First-principles data

* Hf2PtS6 (P-3m1): r2SCAN+D3(BJ) directional harmonic mean hole mass ⟨1/m_h*⟩⁻¹ 0.997 m0
* SbSeBr (R3m): HSE06+D3(BJ) calculated band gap 1.28 eV [experimental value: SbSeBr (SbSI type, Pnma): band gap 1.84 eV]
* In4P3As (P3m1), uniaxial strain ε = +0.8% along [0001]: r2SCAN+D3(BJ) calculated minimum direct energy gap 0.672 eV
* VCoSi (F-43m): GGA-PBEsol (remark: doubtful) average ε_∞ 27.98, isotropic average of the lattice thermal conductivity tensor at 300 K 58.62 W/(m K), isotropic average of the lattice thermal conductivity tensor at 300 K in the absence of isotopic disorder 59.39 W/(m K), n_avg (long-wavelength limit, mean over directions) 5.289